DFT results

We ran r2SCAN meta-GGA on orthorhombic FrHO$_{8}$P$_{2}$Zn$_{2}$ (Cmce, No. 64) and found that its O 2p electron count per atom (filled states) is 5.1 and its occupied O 2p band center relative to the valence band maximum is -2.81 eV. We ran r2SCAN meta-GGA on C15 Al$_{2}$Sc and found that its density of electronic states at ε$_{F}$ is 0.57 per eV per atom. When sodalite-type Al$_{6}$Cd$_{4}$O$_{12}$Te is calculated with HSE06 hybrid DFT, the computed E$_{g}$^dir is 3.89 eV, the computed band gap including spin-orbit coupling is 3.72 eV and the computed minimum direct band gap with spin-orbit coupling is 3.73 eV. We ran r2SCAN meta-GGA on monoclinic C$_{3}$S$_{3}$Ta$_{2}$V$_{4}$ (C2/c, No. 15) and found that its net spin moment is 0.0 μB per atom. When monoclinic CuO$_{16}$W$_{4}$Zn$_{3}$ (P2, No. 3) is calculated with r2SCAN+U, the computed band gap including spin-orbit coupling is 1.79 eV. When hexagonal GaNNb$_{2}$ (P6$_{3}$/mmc, No. 194) is calculated with r2SCAN meta-GGA, the real permittivity ε′ at 633 nm is 11 and the ε$_{2}$ at 633 nm is 34. When monoclinic Ca$_{2}$P$_{2}$Rh$_{3}$ (C2/m, No. 12) is calculated with r2SCAN meta-GGA, the small-sphere absorption in water over the 400–700 nm range is 19 μm²/μm³ and the small-sphere absorption in water over the 700–1350 nm range is 6.2 μm²/μm³. When trigonal AsGePSn (P3m1, No. 156) is calculated with HSE06 hybrid DFT, the computed E$_{gap}$ is 0.1 eV. We ran r2SCAN meta-GGA on orthorhombic AlMgNi (Imma, No. 74) and found that its real permittivity ε′ at 633 nm is -5.2 and its ε$_{2}$ at 633 nm is 19. We ran r2SCAN+rVV10 on monoclinic C$_{14}$H$_{10}$N$_{2}$O$_{5}$Zn (P2/c, No. 13) and found that its N 2p electron count per atom (filled states) is 3.1, its occupied N 2p band center relative to the valence band maximum is -4.07 eV, its H 1s electron count per atom (filled states) is 0.6, its occupied H 1s band center relative to the valence band maximum is -6.09 eV, its Zn 3d electron count per atom (filled states) is 9.9 and its occupied Zn 3d band center relative to the valence band maximum is -4.85 eV. When trigonal Bi$_{5}$GePt$_{3}$ (P31m, No. 157) is calculated with r2SCAN+rVV10, the R(450 nm) is 63 %, the R(550 nm) is 64 %, the R(633 nm) is 60 % and the R(650 nm) is 60 %. When monoclinic C$_{6}$H$_{4}$CuN$_{6}$O$_{4}$ (C2/m, No. 12) is calculated with HSE06 hybrid DFT, the computed E$_{gap}$ is 3.7 eV. When orthorhombic B$_{4}$Mn$_{2}$W (Immm, No. 71) is calculated with r2SCAN meta-GGA, the W 5d projected DOS at the Fermi level (states/eV per W atom) is 0.46, the Mn 3d projected DOS at the Fermi level (states/eV per Mn atom) is 0.63 and the B 2p projected DOS at the Fermi level (states/eV per B atom) is 0.070. When monoclinic AgNbO$_{8}$P$_{2}$ (C2/m, No. 12) is calculated with r2SCAN shifted to the HSE06 gap, the E$_{onset}$ (direct absorption, α = 1/μm) is 3.15 eV, the computed absorption onset relative to the band gap is 0.16 eV, the E$_{onset}$ (direct absorption, α = 10/μm) is 4.35 eV, the α$_{direct}$ at λ = 589 nm is 0.00 per μm and the photovoltaic efficiency limit of a 0.5 μm film from direct optical transitions is 3.1 %. When rhombohedral Cr$_{3}$Ga$_{2}$Mn$_{2}$ (R-3m, No. 166) is calculated with r2SCAN meta-GGA, the shortest Cr–Mn bond length is 2.52 Å and the shortest Mn–Ga bond length is 2.62 Å. We ran r2SCAN meta-GGA on monoclinic Si$_{4}$Ta$_{3}$Zr$_{2}$ (P2$_{1}$/c, No. 14) and found that its elastic modulus c$_{46}$ is -2.7 GPa.